Computed values

DFT (r2SCAN) run on IrMn4V5 (#123) finished: ⟨ε_2^inter⟩ (800–2500 nm) = 34
DFT (r2SCAN) run on Sr6FeN5 (P63/mcm) finished: formation energy = -0.73 eV/atom
r²SCAN+rVV10 run on AuAg2CsS2 (#12) finished: nearest-neighbour Au–S distance = 2.33 Å, nearest-neighbour Ag–S distance = 2.39 Å, nearest-neighbour Cs–S distance = 3.61 Å
DFT (r2SCAN) run on ordered MgGa2.5Al0.5 (#55) finished: Fermi-level density of states = 0.33 per eV per atom
DFT (r2SCAN) run on Na2S3 (sodium trisulfide) (#15) finished: mean Bader charge on sodium atoms = 0.87 e, mean Bader charge on sulfur atoms = -0.58 e
r²SCAN+rVV10 run on rhombohedral graphite (carbon) finished: absorptance averaged over the solar spectrum in the opaque limit = 73 %, luminous transmittance T_lum for a 10 nm thin film = 57 %, width of the hyperbolic frequency range = 0.00 eV, ⟨ε_2^inter⟩ (800–2500 nm) = 11
r²SCAN shifted to the HSE06 gap run on Cs3Na(O2)4 (I-42m) finished: refractive index in the long-wavelength limit = 1.54, electronic part of the relative permittivity (ε_el) = 2.38, n(589 nm) = 1.58, static electronic birefringence = 0.035, birefringence at a wavelength of 589 nm = 0.032, threshold energy for direct absorption of 1 per micrometer = 2.56 eV
DFT (r2SCAN) run on Ga9Ag3Sr (#12) finished: ε″ (interband, 0.5 eV) = 152, ε″ (interband, 0.75 eV) = 111, ε″ (interband, 1 eV) = 70, ε″ (interband, 1.25 eV) = 51, ε″ (interband, 1.5 eV) = 41, ε″ (interband, 2 eV) = 25
DFT (r2SCAN) run on Tb5Ge3B (P63/mcm) finished: Fermi-level density of states = 0.78 per eV per atom
DFT (r2SCAN) run on RaH4P2O4 (#68) finished: E_g (r2SCAN, no SOC) = 5.24 eV
DFT (r2SCAN) run on Al5AuRu4 (#123) finished: mean Bader charge on ruthenium atoms = -2.19 e, mean Bader charge on gold atoms = -1.48 e, mean Bader charge on aluminum atoms = 2.05 e
DFT (r2SCAN) run on Sc4NiRh3 (P4/mmm) finished: R at λ = 450 nm = 30 %, R at λ = 550 nm = 41 %, R at λ = 633 nm = 56 %, R at λ = 650 nm = 57 %